Q: What does rev-vdW-DF2 give for the H-transfer step from adsorbed CH3N(C)CH3 to the Ru(0001) surface, CH3N(C)CH3* → CH3N(C)CH2* + H*?
A: The carbon-hydrogen distance in the activated complex (bond being broken) is 1.50 Å, the ν‡ (magnitude of the imaginary frequency, fixed slab) is 996 cm^-1, the Bader charge on the adsorbate in the transition state (net) is -0.53 e and the ZPE difference between transition state and initial state is -0.17 eV.